DFT results

| crystal | symmetry | lab value | functional | bulk modulus K [GPa] |
|---|---|---|---|---|
| Ag2Cd2Ga2Te3Se3 | C2 | - | r2SCAN | 48 |
| LiCuMn5Te8 | P-42m | - | r2SCAN | 25 |
| CsAg3Hg2SnAs4Te2Se10 | C2 | - | r2SCAN+rVV10 | 25 |
| indium(I) iodide | Fm-3m | - | r2SCAN+rVV10 | 18 |
| Rb4FeCrO8 | P2_1/m | - | r2SCAN+U | 29 |
| LiPd2Ag2 | P6_3/mmc | - | r2SCAN | 107 |
| suanite (magnesium pyroborate) | - | - | r2SCAN | 128 |
| Zr2O3 | P-4m2 | - | r2SCAN | 247 |
| Mn2TiO6 | C2/m | - | r2SCAN | 183 |
| Nb7V2O10 | P4/mmm | - | r2SCAN+U | 235 |
| cubic spinel zinc gallate | - | bulk modulus = 233 GPa (spinel) | r2SCAN | 197 |
| LiF | Fm-3m | bulk modulus = 70 GPa (300 K) | r2SCAN | 78 |